15R-zinc sulfide (R3m) | evGW0@r²SCAN | computed band gap: 3.8 eV; vs expt.: ZnS (zincblende, F-43m): band gap 3.7 eV (300 K)